Simulation summary

Formula; Symmetry; System; Functional; Remark; Result
1T-cobalt ditelluride; -; relaxed using the r2SCAN functional; HSE06 hybrid DFT; without dispersion, so weakly bound layers or chains may lie too far apart; "ρ₀λ product along a (constant mean free path approximation) 13.1 ×10⁻¹⁶ Ω m²; ρλ along the c axis at constant λ 28.4 ×10⁻¹⁶ Ω m²; constant-mean-free-path ρλ (harmonic mean over the three principal axes) 16.0 ×10⁻¹⁶ Ω m²"
hcp hafnium; -; relaxed using the r2SCAN functional; GGA-PBEsol; -; "ρ₀λ product along a (constant mean free path approximation) 14.9 ×10⁻¹⁶ Ω m²; ρλ along the c axis at constant λ 11.8 ×10⁻¹⁶ Ω m²; constant-mean-free-path ρλ (harmonic mean over the three principal axes) 13.7 ×10⁻¹⁶ Ω m²"
Ni₂MgP; Pnma; structure relaxed with r2SCAN, axes chosen so that a > b > c; LAK; -; "ρ₀λ product along a (constant mean free path approximation) 41.8 ×10⁻¹⁶ Ω m²; ρ₀λ product along b (constant mean free path approximation) 22.8 ×10⁻¹⁶ Ω m²; ρλ along the c axis at constant λ 19.1 ×10⁻¹⁶ Ω m²; constant-mean-free-path ρλ (harmonic mean over the three principal axes) 25.0 ×10⁻¹⁶ Ω m²"
L12 Al3Lu; Pm-3m; r2SCAN structure; LAK; -; product of bulk resistivity and electron mean free path, ρ₀λ, for constant mean free path 13.3 ×10⁻¹⁶ Ω m²
AuYGe; P6₃mc; relaxed using the r2SCAN functional; GGA-PBEsol; -; "ρ₀λ product along a (constant mean free path approximation) 79.8 ×10⁻¹⁶ Ω m²; ρλ along the c axis at constant λ 179 ×10⁻¹⁶ Ω m²; constant-mean-free-path ρλ (harmonic mean over the three principal axes) 97.9 ×10⁻¹⁶ Ω m²"
InNiY; P6̄2m; relaxed using the r2SCAN functional; HSE06 hybrid DFT; -; "ρ₀λ product along a (constant mean free path approximation) 18.3 ×10⁻¹⁶ Ω m²; ρλ along the c axis at constant λ 9.30 ×10⁻¹⁶ Ω m²; constant-mean-free-path ρλ (harmonic mean over the three principal axes) 13.8 ×10⁻¹⁶ Ω m²"
CaSn; Cmcm; r2SCAN structure, axes c < a < b; LAK; -; "ρ₀λ product along a (constant mean free path approximation) 30.5 ×10⁻¹⁶ Ω m²; ρ₀λ product along b (constant mean free path approximation) 46.8 ×10⁻¹⁶ Ω m²; ρλ along the c axis at constant λ 24.7 ×10⁻¹⁶ Ω m²; constant-mean-free-path ρλ (harmonic mean over the three principal axes) 31.7 ×10⁻¹⁶ Ω m²"
tetragonal titanium beryllide; -; relaxed using the r2SCAN functional; LAK; -; "ρ₀λ product along a (constant mean free path approximation) 16.8 ×10⁻¹⁶ Ω m²; ρλ along the c axis at constant λ 7.91 ×10⁻¹⁶ Ω m²; constant-mean-free-path ρλ (harmonic mean over the three principal axes) 12.2 ×10⁻¹⁶ Ω m²"